First-principles data

Calculations on H at the asymmetric 61.9° grain boundary (1 -5 5)/(-7 -1 1) (Σ17) in fluorite CoSi2 (energetically lowest configuration sampled, 3.96 solute atoms per square nanometre) with DFT (r2SCAN) (remark: may depend on the cell's size) yield a shortest H-Co distance of 1.58 Å and a mean Voronoi volume of the H solute atoms of 10.2 Å³.